First-principles data

| formula | space group | method | largest altermagnetic splitting between spin-up and spin-down bands [eV] | mean altermagnetic band splitting [eV] | E(lowest non-altermagnetic order) − E(lowest altermagnetic order) [meV per magnetic atom] |
|---|---|---|---|---|---|
| MoSbO$_{4}$ | I4$_{1}$md | r2SCAN+U | 0.47 | 0.079 | 4.5 |
| ZrVO$_{3}$ | R3c | r2SCAN+U | 0.11 | 0.018 | 12.2 |
| Cu$_{2}$In$_{2}$O$_{5}$ | Pna2$_{1}$ | r2SCAN meta-GGA | 0.04 | 0.003 | 0.9 |
| rhombohedral perovskite LaCuO$_{3}$ | - | r2SCAN+U | 0.17 | 0.031 | 130.1 |
| Ni$_{5}$PtO$_{8}$ | Immm | r2SCAN+U | 0.39 | 0.059 | 23.5 |
| dysprosium chromite (DyCrO$_{3}$) | Pnma | r2SCAN+U | 0.11 | 0.021 | 3.3 |
| NiAs-type manganese selenide | - | r2SCAN meta-GGA | 1.21 | 0.229 | 50.7 |
| MnO2 | Pbcn | r2SCAN+U | 0.28 | 0.053 | 0.0 |